Calculated properties

Calculations on the reaction Cl* + H* → HCl(g) (recombinative desorption) at two neighbouring atoms of a step's edge (Ge-Cl and Ge-H) on otherwise H-saturated Si(001)(2×1) containing SB steps without rebonding (4.73 nm² surface cell) with r²SCAN+rVV10 (remark: the saddle may be that of another motion) yield a d(Cl–H) at the TS (bond formed) of 1.30 angstrom, a transition-state interatomic distance of the Ge–H bond broken in the reaction of 3.60 angstrom, a transition-state interatomic distance of the Ge–Cl bond broken in the reaction of 2.70 angstrom and a lower bound on ν‡ (imaginary mode, absolute value) of 263 cm-1.
Calculations on the reaction Cl* + H* → HCl(g) (recombinative desorption) with one atom from each of two neighbouring top atoms that aren't dimerised (SiH-Cl and SiH-H) on 2×1-reconstructed Si(001), otherwise H-terminated (2.36 nm² surface cell) with r²SCAN+rVV10 yield a d(Cl–H) at the TS (bond formed) of 1.93 angstrom, a transition-state interatomic distance of the Si–H bond broken in the reaction of 1.71 angstrom, a transition-state interatomic distance of the Si–Cl bond broken in the reaction of 3.16 angstrom and a lower bound on ν‡ (imaginary mode, absolute value) of 600 cm-1.